Calculated properties

At the PW6B95-D3(BJ)//ωB97X-D3(BJ) level, the abstraction reaction SiCl(CH3)3 + SiH3 → Si(CH3)3 + SiH3Cl in the gas phase (remark: the same calculation in ωB97M-V missed its lab check on activation energies) shows an activation enthalpy at 298 K relative to the separated reactants on the doublet surface of 78.5 kJ mol⁻¹.
At the DFT-r2SCAN level, a Zn atom (bonded to 4 O; 2.51 Å from the defect) at interstitial H (charge +1; as a hydroxyl; nearest metals Zn at 2.5 Å, Zn at 2.5 Å, In at 2.7 Å, Ga at 2.9 Å and Zn at 3.0 Å) in amorphous In-Ga-Zn oxide (In:Ga:Zn = 1:3:6) (remark: not checked against measurements; a learned potential made the glass; the structure isn't a minimum in HSE06; without the cell's charged background, about 0.2 eV higher per unit of positive charge; with the core hole its sign may differ) shows a Zn 1s binding energy shift without final-state effects, relative to the Zn average in the defect-free film of 0.05 eV and a Zn 1s binding energy shift in the initial-state approximation, relative to the same atom without the defect of 0.32 eV.
At the r2SCAN with HSE06 band edges level, interstitial Li in wurtzite BeO [P63mc] (in the growth that favours it most, with chemical potentials relative to the elements of -0.02 eV for Li) (remark: a lower state may be missing; not checked against measurements) shows a formation energy (charge +1, Fermi level at VBM) of -2.65 eV and a formation energy (E_F = E_g/2) of 2.13 eV.
At the r2SCAN with HSE06 band edges + a polaron self-interaction correction level, substitutional gallium on the titanium site (Ga_Ti) in rhombohedral TiBaO3 [R3m, #160] (remark: a charge may not be stable; the host's gap is unsure; the carriers probably lie mostly on the host's atoms; this method missed its lab check) shows a transition level ε(0/-) measured from the VBM of 0.56 eV and a transition level ε(0/-) measured down from the CBM of 3.40 eV.
At the rev-vdW-DF2//r2SCAN+rVV10 level, the reaction OH* + H2 → H* + H2O on amorphous WO3 with 4.1 OH per nm² (a model of tungsten's native oxide) (1.46 nm² cell) (remark: r2SCAN+rVV10 missed its lab check on barriers; from a constrained structure, not a true saddle; one patch of a glass that a learned potential made) shows an activation energy from the adsorbed state of 1.65 eV and an E_TS − E(separated reactants) of 1.56 eV.
According to HSE06+rVV10 on r2SCAN+rVV10 geometries, one Cs atom on free-standing pristine monolayer 1H-MoSe2 (remark: the same calculation in r2SCAN+rVV10 missed its lab check) has a depth of the deepest binding site below the free-atom energy (positive if bound) of 1.82 eV and an energy of the transition state for crossing the sheet, with the free atom as zero of 8.14 eV.
According to LAK on r2SCAN geometries, an O atom (bonded to 2 In and 2 Ga at 1.85 to 2.35 Å) in indium gallium oxide (amorphous, 1 In per 1 Ga) (defect-free, quenched sample 2) (remark: such values missed their lab check; a learned potential made the glass) has a ¹⁷O NMR quadrupolar coupling parameter C_Q of -1.93 MHz.
According to harmonic transition-state theory on r2SCAN+rVV10//rev-vdW-DF2, the reaction Hf(N(CH3)2)(NH)* → Hf(N(CH3)2)N* + H* on Hf/N-terminated HfN(100) (remark: the same calculation in rev-vdW-DF2 missed its lab check on barriers; the program warned about an electronic state; the barrier may be too low, as DFT didn't follow the whole path) has a log10(k_f/s⁻¹) at 200 °C of 1.3, a log10(k_f/s⁻¹) at 300 °C of 3.3, a log10(k_f/s⁻¹) at 400 °C of 4.7 and a log10 of the site-normalized backward rate constant in s⁻¹ at unit coverages, 300 °C of 5.6.
According to B2GP-PLYP-D3(BJ)//ωB97X-D3(BJ), the gas-phase dissociative ionization e⁻ + GaH(NH3) → GaH + NH3⁺ + 2 e⁻ (remark: not checked against measurements) has a 0 K thermochemical threshold energy of 10.44 eV.
At the LC-ωPBE-D3(BJ)/SMD//B3LYP-D4 with no outer waters level, the anation of aqueous [Mn(H2O)6]²⁺ by Cl⁻ yielding [MnCl(H2O)5]⁺ + H2O (remark: the same calculation in ωB97M-V/SMD missed its lab check; the method's mean absolute error on like measurements is 8.8 log units) shows a log10 of the stability constant at 25 °C of 8.9.
At the r2SCAN+rVV10 level, Br-adsorbed Ir(111) (θ = 11.8 Br/nm², initially adsorbate-free surface) (0.76 nm² cell) (remark: a rebuilt layer, which a real surface needn't reach; from a provisional projection) shows an average ICOHP of the Br-Ir bonds for added Br coordinated to 2 Ir of -2.16 eV and a mean Br-Ir bond order (ICOBI) for added Br bonded to 2 Ir of 0.36.
At the ωB97M-V//ωB97X-D3(BJ) level, electron-impact cracking of Zr(NH2)3 gas to Zr(NH2)2⁺ + NH2 + 2e⁻ (remark: not checked against measurements) shows a 0 K thermochemical threshold energy of 10.46 eV.